DFT results

Formula	Space group	System	Theory	Remark	Surface energy σ [J/m²]
LiMgBN2(100)	No. 119	3.8 Å thin film	SevenNet-0 (machine-learned potential)	-	0.57
Mg4Pt2PdAu(10-10)	No. 166	3.9 Å thin film	r²SCAN+SOC	doubtful: it includes the strain energy of another functional's geometry	1.36
Hf2TaC2N(11-20)	No. 156	4.8 Å thin film	optB88-vdW	doubtful: it includes the strain energy of another functional's geometry	3.63
Pt3Ga(101)	No. 140	9.0 Å thin film	PET-OMat-S (machine-learned potential)	-	1.33
ZrTiAs2Te2(100)	No. 44	7.2 Å thin film	TM	doubtful: it includes the strain energy of another functional's geometry	1.30
half-Heusler ZrNiGe	F-43m	(110) surface, 10.3 Å film	GGA-PBEsol	-	2.32
HfZrCN(100)	No. 119	4.6 Å thin film	LDA	doubtful: it includes the strain energy of another functional's geometry	2.16
CaAuAs(11-20)	No. 187	10.8 Å thin film	rev-vdW-DF2	doubtful: it includes the strain energy of another functional's geometry	0.91
LaCuAuGe2(100)	No. 119	6.4 Å thin film	r²SCAN+rVV10+SOC	-	1.47
HgTl(110)	No. 221	10.6 Å thin film	HSE03+SOC	doubtful: it includes the strain energy of another functional's geometry	0.22
TlCdCrCl6(11-20)	No. 149	9.7 Å thin film	MACE-MPA-0 (machine-learned potential)	-	0.16
Sr2MgAg(110)	No. 123	5.5 Å thin film	HSE03+SOC	doubtful: it includes the strain energy of another functional's geometry	0.41